Q: What does PBEsol give for a (100) film of BaPd2Sb2 (about 7 Å thick, with Ni for the outermost Pd)?
A: The N(E) within ~0.2 eV of EF is 0.843 states/eV per atom.

Q: What does r2SCAN give for a hexagonal Sc2S(10-10) slab (P63/mmc, hexagonal) (14.8 Å film)?
A: The N(E) within ~0.2 eV of EF is 1.259 states/eV per atom.

Task: estimate the r²SCAN+rVV10 result for a tetragonal Zr2Co2Au(100) slab (P4/mbm, tetragonal) (6.9 Å film).
Answer: N(E) within ~0.2 eV of EF 0.862 states/eV per atom

Task: estimate the HISS result for a monoclinic PdNiGe2(010) slab (P21/m, monoclinic) (7.0 Å film).
Answer: N(E) within ~0.2 eV of EF 0.285 states/eV per atom

Q: What does HISS give for the (110) surface of ScHf4Zn5 (P4/mmm) (9.2 Å film)?
A: The N(E) within ~0.2 eV of EF is 0.520 states/eV per atom.

Task: estimate the BLYP result for a monoclinic IrCo2Cu2Al5(010) slab (C2/m, monoclinic) (6.0 Å film).
Answer: N(E) within ~0.2 eV of EF 0.511 states/eV per atom

Task: estimate the r²SCAN-L result for a tetragonal ScMn4P2(001) slab (P42/mnm, tetragonal) (9.1 Å film) (remark: doubtful).
Answer: N(E) within ~0.2 eV of EF 0.848 states/eV per atom

Task: estimate the HSE06 result for an orthorhombic InGaAlSb3(010) slab (Amm2, orthorhombic) (8.7 Å film).
Answer: N(E) within ~0.2 eV of EF 0.244 states/eV per atom

Task: estimate the r²SCAN+rVV10 result for γ-ZrH.
Answer: N(E) within ~0.2 eV of EF 0.435 states/eV per atom

Task: estimate the HSE06 result for the (100) surface of Ba2Mn3As2O2 (I4/mmm) (5.9 Å film) (remark: not the ground state).
Answer: N(E) within ~0.2 eV of EF 0.114 states/eV per atom, DOS spin polarization near EF 77.53 % and maximum site-projected spin moment 4.097 Bohr magnetons

Task: estimate the r2SCAN result for a monoclinic Nb5V(010) slab (C2/m, monoclinic) (6.8 Å film) (remark: doubtful).
Answer: N(E) within ~0.2 eV of EF 1.234 states/eV per atom

Q: What does r²SCAN+rVV10 give for a tetragonal CaScTaIr2(100) slab (I-4m2, tetragonal) (4.3 Å film)?
A: The N(E) within ~0.2 eV of EF is 0.974 states/eV per atom.